Simulation summary

wurtzite GaN in P63mc, Mg on Ga's site next to a vacancy of N, charge +1, spin 1/2, about Cs symmetry, nucleus: Ga with 3 N at 1.89 Å, 3.55 Å from the atom with the most spin
functional: PBEsol on HSE06 geometries
remark: this charge is never the stable one; the isotropic part lacks core polarization
gallium-69 contact hyperfine constant: 22.8 MHz
axial hyperfine coupling constant b of ⁶⁹Ga (with A∥ = a + 2b): 22.6 MHz

β-Ga2O3, O vacancy paired with a C atom occupying an O lattice site, charge +1, spin 1/2, on the O site with 3 Ga at a mean 1.91 Å and the O site with 4 Ga at a mean 2.01 Å, about Cs symmetry, nucleus: Ga with 3 O at 1.87 to 1.89 Å and 1 C at 1.94 Å, 1.94 Å from the atom with the most spin
functional: PBEsol on HSE06 geometries
remark: this charge is never the stable one; the isotropic part lacks core polarization
gallium-69 contact hyperfine constant: -95.7 MHz
axial hyperfine coupling constant b of ⁶⁹Ga (with A∥ = a + 2b): 11.0 MHz

GaP, Ga vacancy, charge -2, spin 1/2, about C3v symmetry, nucleus: Ga with 4 P at 2.32 to 2.39 Å, 4.48 Å from the atom with the most spin, mean of 6 alike
functional: r2SCAN on HSE06 geometries
remark: the isotropic part lacks core polarization; in a test radical the isotropic part was over 25% off the all-electron value
gallium-69 contact hyperfine constant: -9.15 MHz
axial hyperfine coupling constant b of ⁶⁹Ga (with A∥ = a + 2b): -0.30 MHz

InGaZnO4 in P2/m, Li on Zn's site, Ga and Zn ordered in rows, charge +1, spin 1, about C1 symmetry, nucleus: Ga with 5 O at 1.87 to 2.13 Å, 1.91 Å from the atom with the most spin
functional: HSE06 hybrid DFT
remark: the isotropic part lacks core polarization
gallium-69 contact hyperfine constant: -40.4 MHz
axial hyperfine coupling constant b of ⁶⁹Ga (with A∥ = a + 2b): -0.53 MHz

AsGa, As vacancy, charge 0, spin 1/2, about Cs symmetry, nucleus: Ga with 3 As at 2.48 to 2.49 Å, with the most spin
functional: PBEsol on HSE06 geometries
remark: this charge is never the stable one; the isotropic part lacks core polarization
gallium-69 contact hyperfine constant: 1744 MHz
axial hyperfine coupling constant b of ⁶⁹Ga (with A∥ = a + 2b): 55.2 MHz